First-principles data

According to r2SCAN, Ag2InS4Sr (I-42m) has an abs(CQ) for S of 18.1 MHz and a highest nuclear quadrupole resonance frequency of sulfur of 9.13 MHz. At the r2SCAN+U level, Ni3O6Tl (C2/m) shows a hole effective mass mh* at 11° to the [101] axis of 1.5 m_e, a hole effective mass along the b axis of 4.6 m_e and a hole effective mass mh* at 4° to the [10−1] axis of 7.9 m_e. According to HSE06, rhombohedral LiO12P3Zr2 has a computed smallest direct band-gap energy Eg,dir of 6.15 eV and a computed band gap with SOC of 6.15 eV. According to r2SCAN+rVV10, Fr2Np2S5 (Cmce) has a formation energy relative to the convex hull of 10 meV per atom, a mass per unit volume of 7.09 g/cm^3 and a heat of formation with spin-orbit effects included of -1.709 eV atom⁻¹. According to r2SCAN, Ag2Al7Gd3 (R-3m) has an avg. Bader charge (Gd) of 1.29 e, an avg. Bader charge (Ag) of -1.49 e and an avg. Bader charge (Al) of -0.13 e. At the r2SCAN level, Ca2Cl2O8S2 (C2/m) shows an effective mass of electrons along the crystallographic c axis of 1.1 m_e, an electron effective mass along b of 12 m_e and an electron effective mass perpendicular to the bc plane of 18 m_e. At the r2SCAN level, BeCe2Pt4Si3 (P-4m2) shows an E_form of -1.11 eV atom⁻¹. According to r2SCAN, Sr2Pt3InAl4 (P-4m2) has a computed energy band gap of 0.00 eV. According to r2SCAN, Cu7Ni (Fm-3m) has a R at λ = 450 nm of 60 %, a R at λ = 550 nm of 69 %, a R at λ = 633 nm of 72 % and a R at λ = 650 nm of 72 %. At the r2SCAN level, Pt2TaV5 (P-4m2) shows a width of the hyperbolic frequency range of 0.00 eV and an avg. Im ε_inter for λ from 800 to 2500 nm of 61. At the r2SCAN+rVV10 shifted to the HSE06 gap level, AlGeSe (R-3m) shows a long-wavelength refractive index of 2.83, a high-frequency dielectric constant ε∞ of 8.02, a RI at 589 nm of 3.16, a static electronic birefringence of 0.105, a Δn at 589 nm of 0.094 and a lowest photon energy with direct absorption coefficient α_dir ≥ 1 μm⁻¹ of 1.86 eV. According to r2SCAN+U+rVV10, Cl6CoKMg (P312) has a formation energy relative to the convex hull of 80 meV per atom and a mass per unit volume of 2.48 g/cm^3. At the r2SCAN level, CuSc2Se (Cmcm) shows a N(EF) of 0.53 per eV per atom. According to r2SCAN+U, Bi2Cu(SeO3)4 (P21/c) has a mean Bader basin volume V_Bader of Bi of 17.7 Å³, a mean Bader basin volume V_Bader of Cu of 10.5 Å³, a mean Bader basin volume V_Bader of Se of 16.7 Å³ and a mean Bader basin volume V_Bader of O of 14.7 Å³. According to r2SCAN+rVV10, MoSe2 (P-6m2) has a ∂Eg/∂p of -99.2 meV/GPa, a computed derivative of the band gap with respect to ln V of 3.40 eV, a computed dE_g^dir/d ln V of -0.63 eV and an inverse volume compressibility of 34.3 GPa. In experiments on MoSe2 (P63/mmc), the bulk modulus is 45.7 GPa. At the r2SCAN level, Ag2Te (P4/nmm) shows a computed band gap with SOC of 0.00 eV. Experiment gives Ag2Te (P21/c) a band gap of 0.06 eV (bulk). According to r2SCAN, CaZn4 (I4/mmm) has a real permittivity ε′ at 633 nm of -19 and an imaginary dielectric function ε2(633 nm) of 26. At the r2SCAN level, In9Mg11Pd4 (Cmmm) shows an EFG tensor eigenvalue Vzz for Pd of -1.87 ×10²¹ V/m², a quadrupole asymmetry parameter for palladium of 0.59, an abs(CQ) for Pd of 29.9 MHz and a highest nuclear quadrupole resonance frequency of palladium of 8.46 MHz. At the r2SCAN level, MgN2Zr (Pnma) shows a C44 of 132 GPa, a C55 of 36.1 GPa and a C66 of 127 GPa. According to r2SCAN+rVV10, PbRb2Te4U (P2/m) has a shortest U–Te distance of 3.03 Å, a shortest Pb–Te distance of 3.24 Å and a shortest Rb–Te distance of 3.56 Å. At the r2SCAN level, CdNa2O4Si (I-4) shows an avg. Bader charge (Na) of 0.88 e, an avg. Bader charge (Cd) of 1.24 e, an avg. Bader charge (Si) of 3.29 e and an avg. Bader charge (O) of -1.57 e. According to r2SCAN, Mg2SnZn2 (Cmmm) has an atomic volume of 19.3 A^3/atom. According to r2SCAN, H4KNaPd (I-4m2) has an energy separation between the two highest valence bands of 0.49 eV. At the r2SCAN level, InO8P2Sc (I-4m2) shows an E_form of -2.69 eV atom⁻¹.